First-principles data

Compound, Symmetry, System, Method, Formation enthalpy [eV]
monoclinic LiCu3Al4O8, C2, "neutral O vacancy defect (site 1 of 4), 32-atom cell, μ_i = μ_i(pure element)", PBEsol, 4.17
InGa3Al2P6, P1, "neutral P interstitial, 24-atom cell, from the pure elements", PBE, 3.12